Q: What does r2SCAN+rVV10 give for W-doped polar orthorhombic (Pca2_1) HfO2 with W on 6.25% of the cation sites and compensating vacancies on 3.12% of the cation sites (0 GPa, Hf29W2O64 quasirandom supercell, single configuration)?
A: The Bader charge of W (average) is 3.13 e, the Bader charge of Hf (average) is 2.73 e and the Bader charge of O (average) is -1.33 e.